Calculated properties

Task: estimate the PBEsol result for P substituting for Ni at the coincidence interface of Si-terminated NiSi2(111) with O-terminated α-quartz SiO2(0001) (area per solute 0.88 nm², supercell with 7:4 surface cells, rotation angle 19.1°, in-plane strains in SiO$_{2}$ of 2.4% and 2.4%) (remark: not checked against measurements; an idealized interface, with no sites tried inside the SiO2; the partner has distorted; may depend strongly on the coverage; the solute relaxes over 1 Å off that site).
Answer: lowest segregation energy, referenced to a substitutional site in bulk NiSi$_{2}$ (negative values favour segregation) -1.99 eV